Calculated properties

- In2NiSn (No. 225): PBE formation energy 0.30 eV per atom
- In3O4Br (No. 123): PBEsol formation energy -1.25 eV per atom